Calculated properties

Formula  Space group  Case  Functional  Shortest Cl-Cu distance [Å]  Displacement of Cl off the lattice site [Å]
Cu (copper)  Fm3̄m  pair of substitutional Mg and Cl atoms on the Cu sublattice, 108-site cell, d_pair = 3.57 Å, site-to-site distance 3.57 Å, 4 host neighbors in common  r²SCAN  2.61  0.03